DFT results

CCSD(T)//ωB97X-D3(BJ) predicts that the gas-phase ion-pair formation e⁻ + BH2(NHtBu) → BH2⁻ + NHtBu⁺ (rearranged) + e⁻ (remark: not checked against measurements; a ground state's spin is unsure) has a 0 K thermochemical limit for the reaction of 10.62 eV.

B2GP-PLYP-D3(BJ)//ωB97X-D3(BJ) predicts that the gas-phase dissociative ionization e⁻ + CoCp(CNMe) → CoCp⁺ + CNMe + 2 e⁻ (CNMe: methyl isocyanide) (remark: not checked against measurements) has a 0 K thermochemical limit for the reaction of 9.28 eV.

ωB97M-V//ωB97X-D3(BJ) gives the gas-phase dissociative electron attachment e⁻ + MoO2(OH) → MoO2 + OH⁻ (remark: not checked against measurements) a 0 K thermochemical limit for the reaction of 3.15 eV.

ωB97M-V//ωB97X-D3(BJ) predicts that the dissociative attachment process e + RuOF3 → O + RuF3⁻ in the gas phase (remark: not checked against measurements) has a 0 K thermochemical limit for the reaction of 0.74 eV.

PBE0-D3(BJ)//ωB97X-D3(BJ) gives the gas-phase dissociative ionization e⁻ + WCl5(NEtMe) → WCl5⁺ + NEtMe + 2 e⁻ (remark: not checked against measurements) a 0 K thermochemical limit for the reaction of 10.64 eV.

CCSD(T)//ωB97X-D3(BJ) predicts that the gas-phase dissociative electron attachment e⁻ + BH2(tBu) → BH(tBu) + H⁻ (remark: not checked against measurements) has a 0 K thermochemical limit for the reaction of 3.73 eV.

CCSD(T)//ωB97X-D3(BJ) predicts that the gas-phase dissociative ionization e⁻ + SiH3Ph → SiH2Ph + H⁺ + 2 e⁻ (remark: not checked against measurements) has a 0 K thermochemical limit for the reaction of 17.44 eV.

CCSD(T)//ωB97X-D3(BJ) predicts that electron-impact ion-pair formation from gas-phase IrHCl2 giving IrHCl⁺ and Cl⁻ (remark: not checked against measurements) has a 0 K thermochemical limit for the reaction of 9.29 eV.

r2SCAN-D4//ωB97X-D3(BJ) predicts that the gas-phase ion-pair formation e⁻ + HfEt(NMe2)3 → HfEt(NMe2)2⁺ (rearranged) + NMe2⁻ + e⁻ (remark: not checked against measurements) has a 0 K thermochemical limit for the reaction of 8.88 eV.

r2SCAN-D4//ωB97X-D3(BJ) predicts that the gas-phase dissociative electron attachment e⁻ + Sn(SMe)4 → Sn(SMe)3 + SMe⁻ (remark: not checked against measurements) has a 0 K thermochemical limit for the reaction of 0.90 eV.

ωB97M-V//ωB97X-D3(BJ) predicts that the gas-phase dissociative ionization e⁻ + TaCl5(NMe3) → TaCl4(NMe3)⁺ + Cl + 2 e⁻ (remark: not checked against measurements) has a 0 K thermochemical limit for the reaction of 10.05 eV.

B2GP-PLYP-D3(BJ)//ωB97X-D3(BJ) predicts that the gas-phase EI fragmentation SiH2BrI + e⁻ → [SiH2I]⁺ + Br + 2e⁻ (remark: not checked against measurements) has a 0 K thermochemical limit for the reaction of 11.38 eV.